With GGA-PBEsol, we obtain for tetragonal Al1 Hf2 Ni2 Sb1 [I4̄2d] a lowest optical-branch frequency at the BZ center (negative for an imaginary mode) of 90.67 1/cm.